First-principles data

- W3Mo in Cmmm, on the lattice of W3Cr: DFT (r2SCAN) (remark: without LO-TO splitting) top zone-centre optical mode 284 cm-1
- Zn2GeSiP4 in I-42m: DFT-PBEsol (remark: without LO-TO splitting) top zone-centre optical mode 482 cm-1
- Ba2ZnH6 in P-3m1, +1.2% isotropic strain within the (0001) plane: DFT-PBEsol total (electronic + ionic) dielectric constant 16
- Cd2PbO4 in C2/m: DFT (r2SCAN) me* 0.31 m_e [measured: Cd2PbO4 (amorphous): electron mass 0.3 m_e]
- NiAgAl2 in Fm-3m: DFT-PBEsol wavenumber of the lowest-lying optical phonon at the Brillouin zone centre (negative if imaginary) 116.4 cm-1, λe-ph 0.312, mean free path of electrons at 300 K 16.63 nm
- Sr5CaAs4P2 in Amm2: hybrid DFT (HSE06) enthalpy of formation -1.2 eV per atom
- RbCsSc2Te4 in P-6m2: DFT (LDA) wavenumber of the lowest-lying optical phonon at the Brillouin zone centre (negative if imaginary) 34.60 cm-1
- CaZrIr2 in P4/mmm: DFT-PBEsol wavenumber of the lowest-lying optical phonon at the Brillouin zone centre (negative if imaginary) 88.25 cm-1
- PdAuIn2 in P-3m1, +3% isotropic strain within the (0001) plane: DFT (r2SCAN) strain along the (0001) plane normal -1.828 %
- SrMgZn3 in I-4m2: PET-MAD-S 1.6 (machine-learned potential) wavenumber of the lowest-lying optical phonon at the Brillouin zone centre (negative if imaginary) 98.65 cm-1
- SnSi5C6 in P1: DFT (r2SCAN) polycrystalline longitudinal elastic wave velocity vl 9.906 km/s, transverse sound velocity vt of the polycrystalline aggregate 6.136 km/s, Debye temperature from elastic constants 888.1 K
- In2GaAlP2As2 in Cm: DFT (r2SCAN) highest zone-center phonon frequency of the computed cell 419.3 cm-1, mixing energy relative to In3AlP2As2 and Ga3AlP2As2 in the Cm structure 23.29 meV per atom